Simulation summary

Crystal  System  Method  Remark  O-Ru bond length (min) [Å]  Longest O–Ru bond length [Å]  Oxygen–titanium bond distance to the adsorbate [Å]
(0001) face of ruthenium with 25% of its hcp hollows filled by oxygen in a 2×2 superstructure  surface O atom (bonded to 2 Ru, and to Ti of the adsorbate; 0.5 Å above the adsorbate-free surface's top heavy atom) beside intact adsorbed TiI4, adsorption density 0.99 nm⁻²  r²SCAN+rVV10  partly dissociated, with a bond stretched by over 18%; at best metastable, as a reacted form is lower; a bond of the surface opens  2.13  2.20  1.77